DFT results

formula & system & method & remark & result \\
\hline
methylated a-SiO$_2$ (SiOCH model) with 2.8 Si-CH$_3$ and 1.4 OH per nm² & tricarbonyl(trimethylenemethane)ruthenium adsorbed on a full inhibitor layer of bis(dimethylamino)dimethylsilane (bound by SiMe2(NMe2)2 + H* → SiC4H12N* + C2H7N; 0.7 per nm²), 1.45 nm² cell & transition-state theory on optB88-vdW//r2SCAN+rVV10 & not checked against measurements; one patch of a glass that a learned potential made; the slab may have a lower form; with estimated vibrations & Arrhenius activation energy E$_a$,des for desorption of the intact molecule, T = 250 °C 0.69 eV; log10 of the molecular desorption rate constant in s⁻¹ at 150 °C 9.3; log10 of the molecular desorption rate constant in s⁻¹ at 250 °C 10.9; log10 of the molecular desorption rate constant in s⁻¹ at 350 °C 12.0 \\
CH$_3$NCH$_2$* dissociation to CH$_3$NCH* + H* at the (111) surface of rhodium & - & harmonic transition-state theory on rev-vdW-DF2 & this method missed its lab check on barriers & log10 of the forward rate constant in s⁻¹ at 200 °C 10.1; log10 of the forward rate constant in s⁻¹ at 300 °C 10.7; log10 of the forward rate constant in s⁻¹ at 400 °C 11.1; log10 of the reverse reaction rate per site in s⁻¹ at unit coverages and 300 °C 6.9; base-10 logarithm of the reactive sticking coefficient at 300 °C 0.0 \\